Simulation summary

HSE06 on r2SCAN geometries predicts that a Zn atom (bonded to 4 O; 3.98 Å from the defect) at an O vacancy holding two H (charge 0; as two H on metals; the missing O was bonded to 2 In and 1 Zn; nearest metals In at 2.0 Å, Zn at 2.1 Å, In at 2.1 Å, Zn at 3.6 Å and Zn at 3.6 Å) in low-density a-InGaZnO₄ (ρ = 5.53 g/cm³) (remark: such values missed their lab check; a learned potential made the glass) has a C_Q (e²qQ/h) of ⁶⁷Zn of 24.5 MHz.